First-principles data

crystal  space group  system  method  remark  result
Ca<sub>2</sub>MnSe<sub>3</sub>  Cmcm, orthorhombic  (001)-layered antiferromagnetic order  r²SCAN  -  V/N 26 Å3/atom
Nb<sub>2</sub>Ir<sub>2</sub>GaBi  I-42d, tetragonal  in the Nb<sub>2</sub>Co<sub>2</sub>GaBi lattice  HSE12s  -  elastic stiffness constant C<sub>13</sub> 300.7 GPa; elastic stiffness constant C<sub>33</sub> 472.6 GPa; elastic stiffness constant C<sub>44</sub> 107.0 GPa; ν (Hill average) 0.374; polycrystalline longitudinal sound velocity 5.861 km/s; S-wave velocity of the polycrystalline material 2.628 km/s
In<sub>2</sub>GaAlSb<sub>4</sub>  Amm2, orthorhombic  ε<sub>biax</sub> = +0.5% in the (001) plane  MACE-MPA-0 (machine-learned potential)  -  strain energy E<sub>s</sub> 0.275 meV atom⁻¹; mean in-plane stress σ<sub>∥</sub> (positive = tensile) 0.267 GPa
ordered Mg<sub>0.8</sub>Hg<sub>0.2</sub>Te  R-3m, rhombohedral  at a pressure of 4 GPa  r²SCAN  -  density of states within about 0.2 eV of the Fermi energy 0.147 states/eV per atom
ordered Zr<sub>0.5</sub>Ti<sub>1.5</sub>Si  Fmm2, orthorhombic  -  PET-OMat-S (machine-learned potential)  -  V/N 17 Å3/atom
Cd<sub>2</sub>ScPd<sub>3</sub>  P4/mmm, tetragonal  -  r²SCAN  without LO-TO splitting  highest-frequency Γ mode without LO–TO splitting 249 cm-1
ZrTaNbReS<sub>8</sub>  Cm, monoclinic  -  rev-vdW-DF2  -  enthalpy of formation -1.1 eV per atom
CuSiF6  R-3  -  r²SCAN  -  magnetic moment per atom 0.1 μ_B/atom
Sr<sub>3</sub>GeS  Pm-3m, cubic  -  r²SCAN  -  mass density 3.489 g/cm3; mean nearest-neighbor separation 3.028 angstrom; unit cell dimension a 5.593 angstrom; average distance from the Ge site to its 12 nearest neighbors 3.955 angstrom
GeP2O6F2  P-3  -  HSE06+D3(BJ)  -  calculated smallest valence-to-conduction band gap at the same k-point 7.481 eV
CaFe<sub>2</sub>B<sub>2</sub>  I4/mmm, tetragonal  -  LDA  -  density of states within about 0.4 eV of the Fermi energy 0.761 states/eV per atom; G<sub>H</sub> 60.88 GPa; VRH-averaged elastic modulus E 148.9 GPa; frequency of the highest optical mode at Γ in the computed cell 666.1 cm-1; largest local magnetic moment (spin contribution) 0.650 μ_B; magnetocrystalline anisotropy energy (positive for an easy axis) 0.000 meV atom⁻¹
RnF<sub>3</sub>  P2<sub>1</sub>/c, monoclinic  -  vdW-DF-cx  -  calculated band-gap energy 2.8 eV